Calculated properties

We ran r²SCAN on V2CrAl (P4/mmm, #123) and found that its unscreened intraband plasma energy is 2.22 eV, its minimum unscreened ħω_p over polarizations is 0.70 eV, its lowest-energy plasmon is 18.00 eV, its absorptance averaged over the solar spectrum in the opaque limit is 46 %, its T_vis of a 10 nm film is 14 % and its hyperbolic bandwidth is 0.00 eV.
When Sr3InRhO6 (R-3c, #167) is calculated with r²SCAN, the n(O 2p) per atom summed over filled states is 5.1 and the centre of gravity of the occupied O 2p states with respect to the top of the valence band is -3.10 eV.